First-principles data

1. Tl2NbOF5 (I4mm): HSE06+D3 formation energy from the elements -2.55 eV atom⁻¹
2. Ca2PdIn3 (Cm): DFT-r2SCAN formation energy from the elements -0.65 eV atom⁻¹
3. LiSrBS3 (Pnma): DFT-r2SCAN formation energy from the elements -1.45 eV atom⁻¹
4. SrReN3 (C2/c): DFT-r2SCAN formation energy from the elements -0.69 eV atom⁻¹